1. Ce:ZrO₂ in the antipolar Pbca phase, 6.25 cation% Ce, Zr₃₀Ce₂O₆₄ SQS supercell, one configuration, matched to the polar phase's (111) plane at -3% biaxial strain, own lowest-energy orientation: r²SCAN (remark: not checked against measurements) relative energy (polar Pca2_1 film = 0) -8.9 meV per formula unit
2. antipolar orthorhombic (Pbca) HfO2 with Mg on 3.12% of the cation sites and compensating vacancies on 1.56% of the O sites, clamped to the polar phase's (001) plane at +3% biaxial strain, in its own lowest orientation, one quasi-random Hf31MgO63 cell: r2SCAN+rVV10 (remark: not checked against measurements) relative energy (polar Pca2_1 film = 0) -32.3 meV per formula unit
3. antipolar Pbca phase of HfO₂, polar-phase (001) in-plane lattice, ε∥ = -3%, this phase in its lowest-energy epitaxial orientation: r2SCAN+rVV10 (remark: not checked against measurements) relative energy (polar Pca2_1 film = 0) -99.4 meV per formula unit
4. tetragonal (P42/nmc) Hf0.5Zr0.5O2, clamped to the polar phase's (111) plane at -2% biaxial strain, in its own lowest orientation, one quasi-random Hf16Zr16O64 cell: LDA (remark: the same calculation in r2SCAN+rVV10 missed its lab check; the tetragonal cell is distorted, and is tetragonal only on average) relative energy (polar Pca2_1 film = 0) 20.4 meV per formula unit
5. monoclinic P21/c HfO₂ with uncompensated V_O on 1.56% of the O sites, Hf₃₂O₆₃ cell, energetically most favorable orientation of this phase when held to the polar phase's (111) plane at 0% equibiaxial strain: PBEsol (remark: not checked against measurements; the monoclinic phase is strongly distorted) relative energy (polar Pca2_1 film = 0) 40.1 meV per formula unit
6. t-phase HfO₂ (space group P42/nmc) with 6.25 cation% Ti, Hf₃₀Ti₂O₆₄ SQS supercell, one configuration, matched to the polar phase's (001) plane at -1% biaxial strain, own lowest-energy orientation: LDA (remark: the same calculation in r2SCAN+rVV10 missed its lab check; the tetragonal cell is distorted, and is tetragonal only on average) relative energy (polar Pca2_1 film = 0) 55.7 meV per formula unit
7. Ti-alloyed polar Pca2₁ ZrO₂ with Ti on 6.25% of cation sites, Zr₃₀Ti₂O₆₄ SQS supercell, one configuration, matched to the polar phase's (001) plane at +3% biaxial strain, own lowest-energy orientation: PBEsol (remark: not checked against measurements) relative energy (polar Pca2_1 film = 0) -17.1 meV per formula unit
8. Sr:HfO₂ in the antipolar Pbca phase, 3.12 cation% Sr, with compensating V_O on 1.56% of O sites, Hf₃₁SrO₆₃ SQS supercell, one configuration, matched to the polar phase's (001) plane at +1% biaxial strain, own lowest-energy orientation: PBEsol (remark: not checked against measurements) relative energy (polar Pca2_1 film = 0) -20.9 meV per formula unit
9. Sr-doped m-ZrO₂ (P21/c), 3.12 cat% Sr, with 1.56% compensating O vacancies, Zr₃₁SrO₆₃ SQS supercell, one configuration, matched to the polar phase's (001) plane at +3% biaxial strain, own lowest-energy orientation: r2SCAN+rVV10 (remark: not checked against measurements) relative energy (polar Pca2_1 film = 0) -82.3 meV per formula unit
10. Ga:Hf₀.₅Zr₀.₅O₂ in the antipolar Pbca phase, 6.25 cation% Ga, with compensating V_O on 1.56% of O sites, Hf₁₅Zr₁₅Ga₂O₆₃ SQS supercell, one configuration, matched to the polar phase's (111) plane at -1% biaxial strain, own lowest-energy orientation: r2SCAN+rVV10 (remark: not checked against measurements) relative energy (polar Pca2_1 film = 0) -5.7 meV per formula unit
11. Y:ZrO₂ in the antipolar Pbca phase, 6.25 cation% Y, with compensating V_O on 1.56% of O sites, Zr₃₀Y₂O₆₃ SQS supercell, one configuration, matched to the polar phase's (001) plane at +1% biaxial strain, own lowest-energy orientation: PBEsol (remark: not checked against measurements) relative energy (polar Pca2_1 film = 0) -10.0 meV per formula unit
12. tetragonal (P42/nmc) HfO2 with Ba on 3.12% of the cation sites and compensating vacancies on 1.56% of the O sites, clamped to the polar phase's (001) plane at -1% biaxial strain, in its own lowest orientation, one quasi-random Hf31BaO63 cell: r²SCAN (remark: the same calculation in r2SCAN+rVV10 missed its lab check; the tetragonal cell is distorted, and is tetragonal only on average) relative energy (polar Pca2_1 film = 0) 71.7 meV per formula unit
13. Ge:ZrO₂ in the antipolar Pbca phase, 6.25 cation% Ge, Zr₃₀Ge₂O₆₄ SQS supercell, one configuration, matched to the polar phase's (001) plane at +1% biaxial strain, own lowest-energy orientation: r²SCAN (remark: not checked against measurements) relative energy (polar Pca2_1 film = 0) 40.7 meV per formula unit
14. Gd-doped tetragonal (P42/nmc) Hf₀.₅Zr₀.₅O₂ with Gd on 6.25% of cation sites and compensating vacancies on 1.56% of O sites, Hf₁₅Zr₁₅Gd₂O₆₃ SQS supercell, one configuration, matched to the polar phase's (111) plane at +2% biaxial strain, own lowest-energy orientation: PBEsol (remark: the same calculation in r2SCAN+rVV10 missed its lab check; the tetragonal cell is distorted, and is tetragonal only on average) relative energy (polar Pca2_1 film = 0) 5.0 meV per formula unit
15. polar orthorhombic ZrO₂ (space group 29) with cation-site Mg at 3.12% and compensating O vacancies on 1.56% of the O sublattice, Zr₃₁MgO₆₃ SQS supercell, one configuration, matched to the polar phase's (001) plane at -2% biaxial strain, own lowest-energy orientation: r²SCAN (remark: not checked against measurements) relative energy (polar Pca2_1 film = 0) -23.2 meV per formula unit
16. Sc-doped m-ZrO₂ (P21/c), 6.25 cat% Sc, with 1.56% compensating O vacancies, Zr₃₀Sc₂O₆₃ SQS supercell, one configuration, matched to the polar phase's (001) plane at 0% biaxial strain, own lowest-energy orientation: r2SCAN+rVV10 (remark: not checked against measurements) relative energy (polar Pca2_1 film = 0) -29.8 meV per formula unit